[GLLB-SC] Ba2SF2 (space group P-3m1, #164) (remark: doubtful): hole effective mass (harmonic mean over directions) = 3.190 m₀